Simulation summary

* ordered Sn0.5Ge0.5Si2N4 (Pm), +2.4% strain applied along the [100] axis: DFT-PBE (remark: doubtful) directionally averaged hole effective mass (harmonic mean) 1.364 mₑ
* PVO4 (Cmmm): DFT (r2SCAN) (remark: not the ground state; doubtful) formation energy from the elements -2.2 eV per atom